* PtAu2Zn intermetallic [P4/mmm]: r2SCAN real dielectric function ε_1(633 nm) -2.4, dielectric loss factor ε″ at 633 nm wavelength 25
* Ni6In2AlSn3 intermetallic [Pmm2]: r2SCAN real dielectric function ε_1(633 nm) -6.9, dielectric loss factor ε″ at 633 nm wavelength 12
* Ge5AsTe4 [I4/mmm]: r²SCAN+rVV10 real dielectric function ε_1(633 nm) -34, dielectric loss factor ε″ at 633 nm wavelength 40
* CaAg2Ga3 intermetallic [P6/mmm]: r2SCAN real dielectric function ε_1(633 nm) -9.9, dielectric loss factor ε″ at 633 nm wavelength 11
* calcium bismuth nitride (Ca4Bi2N) [I4/mmm]: r²SCAN+rVV10 real dielectric function ε_1(633 nm) 3.9, dielectric loss factor ε″ at 633 nm wavelength 0.26
* V2Ru3Pd3 intermetallic [Pmmm]: r2SCAN real dielectric function ε_1(633 nm) -14, dielectric loss factor ε″ at 633 nm wavelength 52
* yttrium gold carbide (Y3AuC2) [P6_3/mmc]: r2SCAN real dielectric function ε_1(633 nm) 5.6, dielectric loss factor ε″ at 633 nm wavelength 33
* KSrReH9 [Pnma]: r2SCAN real dielectric function ε_1(633 nm) 1.4, dielectric loss factor ε″ at 633 nm wavelength 3.2